First-principles data

WCu in P63/mmc, on the lattice of NbCu / r2SCAN+SOC / calculated Eg 0.0 eV
Au1 H5 K2 in I4mm, tetragonal / PBEsol / εs 6